{"compound": "amorphous Ga-Zn oxide (Ga:Zn = 2:1)", "system": "Ga atom (bonded to 4 O; 3.35 Å from the defect) at interstitial H (charge -1; as a hydroxyl; nearest metals Zn at 2.3 Å, Ga at 2.4 Å, Ga at 2.5 Å, Zn at 2.6 Å and Ga at 3.3 Å)", "method": "r2SCAN", "remark": "not checked against measurements; a learned potential made the glass; it may ionize in a larger cell; metals trap two of the electrons; without the cell's charged background, about 0.2 eV higher per unit of positive charge; with the core hole its sign may differ", "initial-state Ga 1s binding energy relative to the average for gallium in the defect-free film [eV]": -0.05, "initial-state Ga 1s core-level binding energy shift relative to the same atom in the defect-free structure [eV]": -0.27}
{"compound": "bare rutile TiO2(110)", "system": "adsorbed product of the step Si2Cl6 → SiCl3* + SiCl3* (SiCl3 = trichlorosilyl), coverage 0.87 per nm²", "method": "r2SCAN on r2SCAN+rVV10 geometries", "remark": "the product may have lower forms", "adsorbate-induced vacuum level shift relative to the adsorbate-free surface [eV]": 0.21}
{"compound": "monoclinic ZrO₂", "system": "C_O-Ti_Zr complex, charge -1, spin 1/2, on the O site with 4 Zr at a mean 2.21 Å, about C1 symmetry, nucleus: O with 3 Zr at 2.05 to 2.17 Å, 2.98 Å from the atom with the most spin", "method": "HSE06", "remark": "this charge is never the stable one", "¹⁷O hyperfine coupling (Axx + Ayy + Azz)/3 [MHz]": -6.82, "uniaxial hyperfine constant b of the oxygen-17 nucleus (A∥ = a + 2b) [MHz]": -3.37, "¹⁷O CQ [MHz]": -0.68, "asymmetry of the EFG tensor": 0.28, "net spin within the atom's Voronoi cell [electrons]": 0.024, "PAW-sphere s spin population of the atom [electrons]": 0.001}
{"compound": "polar orthorhombic (Pca21) ZrO₂ with N on 3.12% of the anion sites and compensating vacancies on 1.56% of the O sites", "system": "(001) film, in-plane strain -2% (biaxial), Zr₃₂O₆₁N₂ cell, uniform P → −P path via the tetragonal structure", "method": "LDA", "remark": "the same calculation in r2SCAN+rVV10 missed its lab check; real films switch at far lower fields", "intrinsic coercive field from the maximum slope of the switching path, forward [MV/cm]": 9.3, "Ec,int from the path's maximum slope, backward direction [MV/cm]": 9.3}